First-principles data

Crystal & Space group & Case & Method & Remark & ΔE_sub [eV] \\
\hline
BaGe3Ir & #107 & antimony replacing germanium (SbGe) (4-fold site), 1 in 15 & HSE & - & -0.20 \\
Pd2Y3Zn & #123 & lithium replacing palladium (LiPd), 1 in 8 & HSE & doubtful: it includes the strain energy of another functional's geometry & 1.99 \\
Zr2Ni12Si7 & P-3 & Ga substituting for Si (6-fold site), 1 in 14 & MACE-MPA-0 (machine-learned potential) & - & 0.28 \\
AuPtRhTi & #119 & lithium replacing gold (LiAu), 1 in 8 & r²SCAN & - & -0.43 \\